Calculated properties

[transition-state theory on rev-vdW-DF2//r2SCAN+rVV10] Re(0001) with 3.8 F per nm² on its terrace, etch step *ReF5 + *F → ReF6(g) (the Re is an adatom, and takes F from the terrace), 1.05 nm² cell (remark: not checked against measurements; a higher saddle may lie on the way; the products lie above the transition state): log10 of the rate constant of crossing the barrier in s⁻¹ (25 °C) = -5.2, log10 of the rate constant of crossing the barrier in s⁻¹ (250 °C) = 2.5, log10 of the rate constant of crossing the barrier in s⁻¹ (600 °C) = 6.6
[ωB97X-D3(BJ)] gaseous Ca(OH)2⁺, doublet, cation of: dihydroxocalcium: Hirshfeld charge on the Ca atom = 1.21 e, Hirshfeld charge on each hydroxo ligand = -0.11 e, Hirshfeld spin population on the Ca atom = -0.01, Hirshfeld spin population on each hydroxo ligand = 0.51
[r2SCAN] W at the metal/ceramic-type coincidence boundary joining Rh(111) to the Si-terminated (111) face of 3C-SiC, substituting on the most compressed Rh site, one solute atom per 0.75 nm², matched at 4:3 surface cells, rotated by 30°, SiC strained by 0.7% and 0.7% (remark: not checked against measurements; an idealized interface, with no sites tried inside the SiC): segregation energy from a substitutional site in bulk Rh (negative if bound) = -0.01 eV
[transition-state theory on RPBE//r2SCAN+rVV10] hydroxylated (101) face of α-cristobalite (SiO₂) bearing 4.9 Q³ silanols per nm², etch step (*O)3HfF + HF(g) → (*O)2HfF2···*OH (HF adding across the Hf-O back bond; Hf in place of the reacting Si atom), 1.63 nm² cell (remark: r2SCAN+rVV10 missed its lab check on barriers; a lower path may exist): log10 of the rate of crossing the barrier in s⁻¹ (from the gas at 1 Torr, per free site, 600 °C) = 2.6, log10 of the rate constant of crossing the barrier in s⁻¹ (from the adsorbed state, 25 °C) = 7.5, log10 of the rate constant of crossing the barrier in s⁻¹ (from the adsorbed state, 250 °C) = 9.9, log10 of the rate constant of crossing the barrier in s⁻¹ (from the adsorbed state, 600 °C) = 11.2
[LAK on r2SCAN geometries] low-density a-InGaZnO₄ (ρ = 5.53 g/cm³), O atom (bonded to 2 In and 1 Ga; 3.26 Å from the defect) at interstitial H (charge -1; as a hydroxyl; nearest metals In at 2.6 Å, In at 2.7 Å, In at 2.9 Å, Ga at 3.1 Å and In at 3.3 Å) (remark: such values missed their lab check; a learned potential made the glass; metals trap two of the electrons, and in HSE06 such forms are almost never as stable as charge +1; the sign means little, as η is near 1): quadrupole coupling C_Q of ¹⁷O = -4.09 MHz
[optB88-vdW//rev-vdW-DF2] reaction Al(N(CH3)2)Cl2* → AlCl2* + N(CH3)2* on Al-terminated θ-CuAl2(001) (remark: the same calculation in rev-vdW-DF2 missed its lab check): activation barrier from the adsorbed reactant = 0.98 eV, energy of the transition state relative to the gas-phase reactant = -1.39 eV
[binary-encounter-Bethe (BEB) theory on Hartree-Fock orbitals with an ωB97M-V threshold] gaseous AlMe(OSiMe3), name: methyl(trimethylsiloxo)aluminium (remark: not checked against measurements): total electron-impact ionization cross section at 8 eV = 0.208 Å², total electron-impact ionization cross section at 10 eV = 0.641 Å², total electron-impact ionization cross section at 12 eV = 1.16 Å², total electron-impact ionization cross section at 15 eV = 2.68 Å², total electron-impact ionization cross section at 20 eV = 7.20 Å², total electron-impact ionization cross section at 30 eV = 13.4 Å²
[ωB97M-V//ωB97X-D3(BJ)] gaseous Zr(OiPr)2, name: diisopropoxozirconium (remark: not checked against measurements; a ground state's spin is unsure; spin-contaminated): vertical ionization energy = 5.77 eV, adiabatic ionization energy = 5.59 eV, vertical electron affinity = 0.22 eV, adiabatic electron affinity = 0.65 eV
[r2SCAN+rVV10] B on the Al site at the 180° domain boundary on the (101̄0) plane in wurtzite AlN, the zigzag inversion boundary IDB*, at +4% biaxial strain across the polar axis, charge 0, one defect per 94 Å² of wall, wall moving held flat (remark: not checked against measurements): barrier for the same area of wall without the defect = 2.007 eV
[a mean-field microkinetic model on rev-vdW-DF2 (worse than guessing on published processes)] thermal AB-cycle ALD of MoSi₂ (A = MoO₂Cl₂, B = SiH₃Cl) on Si-terminated tetragonal MoSi₂(112), doses: 10 Pa for 2 s then 100 Pa for 10 s, with 5 s purges (remark: this model missed its lab check; some by-products' volatility is assumed; saturation is unsure, as dense layers rebuild the surface; no growth of MoSi2, with solid SiO2 favoured; that may be false, as this functional puts deposition too far uphill): net Mo growth per cycle (100 °C) = 0.00 atoms/nm², net Si growth per cycle (100 °C) = 0.00 atoms/nm², net Mo growth per cycle (200 °C) = 0.00 atoms/nm², net Si growth per cycle (200 °C) = 0.00 atoms/nm², net Mo growth per cycle (300 °C) = 0.00 atoms/nm², net Si growth per cycle (300 °C) = 0.00 atoms/nm²
[HSE06] monoclinic HfO₂ (P2₁/c), F–Al complex (Fᵢ–Al_Hf), charge -1, spin 1/2, about C1 symmetry, nucleus: Hf with 8 O at 2.04 to 2.33 Å, 2.22 Å from the atom with the most spin (remark: this charge is never the stable one; the isotropic part lacks core polarization): isotropic ¹⁷⁷Hf hyperfine coupling a = -21.9 MHz, axial ¹⁷⁷Hf hyperfine coupling b (A∥ = a + 2b) = -0.56 MHz
[transition-state theory on r2SCAN+rVV10] porous organosilicate glass (SiCOH) with two methyl groups to three Si (modelled as Si27C18O45H54), reaction Si-CH3 + H2O → Si-OH + CH4 of one molecule with one Si-CH3 bond, at one 1.84 Å bond picked for a low transition state, with the attacked Si bonded to 3 O and 1 C, and the leaving C to 3 H and 1 Si at angles of 110°, 111° and 111° to the bond (remark: not checked against measurements; the glass is a bond-switching model; no tunnelling or back reaction): log10 of the prefactor in s⁻¹ (including the zero-point term, 25 °C) = 13.7, log10 of the rate constant in s⁻¹ (once the molecule is beside the bond, 400 °C) = -2.1, log10 of the prefactor in s⁻¹ (including the zero-point term, 400 °C) = 12.5, log10 of the rate constant in s⁻¹ (once the molecule is beside the bond, 900 °C) = 3.7, log10 of the prefactor in s⁻¹ (including the zero-point term, 900 °C) = 12.1
[rev-vdW-DF2] dissociation of adsorbed CHCHCHC into adsorbed CCHCHC and H on the Al/Ni-terminated NiAl(110) surface (remark: this method missed its lab check): activation barrier from the adsorbed reactant = 0.77 eV
[r2SCAN] Al migration along the Σ5 (310)[001] symmetric tilt grain boundary in fcc Cu (remark: this method missed its lab check): migration barrier of the pair of substitutional Al and a vacancy on Cu sites (along [001]) = 0.64 eV, migration barrier of the pair of substitutional Al and a vacancy on Cu sites (along [1-30]) = 0.79 eV, migration barrier of the Al interstitial or interstitialcy (along [001]) = 0.59 eV
[PBEsol] coincidence interface of Cu(111) with Al-terminated wurtzite AlN(0001), matched at 13:9 surface cells, rotated by 13.9°, AlN strained by -2.2% and -2.2% (remark: the same calculation in r2SCAN missed its lab check; an idealized interface; depends a little on the partner's thickness): work of adhesion = 3.38 J/m²
[RPBE on rescaled r2SCAN geometries] Al3Sc (Pm-3m), free-standing 1.55 nm diameter [110] nanowire, 64 atoms per repeat, as Al48Sc16 (remark: not checked against measurements): excess energy over the bulk crystal (0 K) = 0.358 eV/atom, excess energy per nominal surface area (0 K) = 1.27 J/m²
[HSE06 on r2SCAN+rVV10 geometries] polar orthorhombic (Pca21) HfO₂ with Mg on 3.12% of the cation sites and compensating vacancies on 1.56% of the O sites, (111) film at -3% biaxial strain, one quasi-random Hf31MgO63 cell, uniform polarization reversal through the tetragonal structure: calculated band gap (at the transition state) = 5.52 eV
[HSE06 + Boltzmann transport with a constant mean free path] beta-Ni₃Sb, r2SCAN structure (remark: the same calculation in r2SCAN missed its lab check; the lattice has imaginary phonons at 295 K in one or more functionals): apparent carrier density from the size of the mean Hall coefficient at 295 K = 40.2 ×10²² cm⁻³, Hall mobility at 295 K per nm of mean free path = 0.230 cm²/(V s)
[HSE06] monoclinic P21/c Hf₀.₅Zr₀.₅O₂ with 6.25% cation-site Sc doping and 1.56% of O sites vacant for charge compensation, stress-free, one quasi-random Hf15Zr15Sc2O63 cell (remark: not checked against measurements): mean optical permittivity = 4.35
[r2SCAN + SOC + Boltzmann transport with a constant mean free path] ZrBeSi (P63/mmc), r2SCAN structure (remark: the same calculation in r2SCAN missed its lab check): apparent carrier density from the size of the mean Hall coefficient at 295 K = 0.659 ×10²² cm⁻³, Hall mobility at 295 K per nm of mean free path = 2.12 cm²/(V s)
[r2SCAN on r2SCAN+rVV10 geometries] bare Si(100) p(2×2) surface with tilted dimers, intact adsorbed CF2, coverage 0.85 per nm²: shift of the vacuum level by the adsorbate (relative to the adsorbate-free surface) = 0.19 eV
[RPBE] single Ru adatom on fcc Co(111) (remark: the same calculation in r2SCAN+rVV10 missed its lab check on metal adatoms): adsorption energy from the free atom (negative if bound) = -4.281 eV
[RPBE//rev-vdW-DF2] reaction Ti(N(CH3)2)4* → Ti(N(CH3)2)3* + N(CH3)2* on Si-terminated TiSi(210) (axes b < c < a) (remark: this method puts whole depositions too far uphill): reaction energy (each species adsorbed separately) = -0.81 eV
[r2SCAN-D4//ωB97X-D3(BJ)] gas-phase ion-pair process e⁻ + AlCl₂(NCO) → AlCl₂⁺ + NCO⁻ + e⁻ (remark: not checked against measurements): thermochemical threshold energy at 0 K = 9.59 eV